Simulation summary

* reaction Rh(EtCp)(cod)* → Rh(cod)* + (EtCp)* on Rh(111) precovered with 5.7 CO per nm², 1.57 nm² cell, cod: 1,5-cyclooctadiene: rev-vdW-DF2 (remark: this method missed its lab check on clean surfaces' barriers; the clean surface's value is doubtful; the saddle is mainly another motion than the bond's breaking) energy of the transition state less that on the clean surface, both relative to the gas -1.37 eV
* dissociation of adsorbed H2 into 2 H adatoms on Ru(0001) with NH preadsorbed at 9.8 nm⁻², 1.02 nm² cell: RPBE//rev-vdW-DF2 (remark: the layer rearranges into a higher form than its reference, and a lower one may exist; getting through the layer probably has a higher barrier; it binds differently on the clean surface) energy of the transition state less that on the clean surface, both relative to the gas 0.70 eV
* surface reaction H2(a) → 2 H(a) on iridium (211) precovered with 2.2 MeCp per square nanometre, 1.82 nm² cell: optB88-vdW//rev-vdW-DF2 (remark: the same calculation in rev-vdW-DF2 missed its lab check on clean surfaces' barriers; the barrier may be too high, as the path starts above the reactants' lowest state; the saddle is mainly another motion than the bond's breaking; the clean surface's value is doubtful; the clean surface's cell may differ in width) energy of the transition state less that on the clean surface, both relative to the gas 0.22 eV